Computed values

Within r2SCAN+rVV10, Cl1 K1 is found to have a density of 2.04 g/cm³, an energy above competing phases of -344 meV/atom and a cohesive energy of 3.41 eV/atom. Measurements on it find a density of 2 g/cm³ (sylvite, specific gravity, rounded) and a cohesive energy of 656 kJ/mol, or 3.4 eV per atom (heats of formation).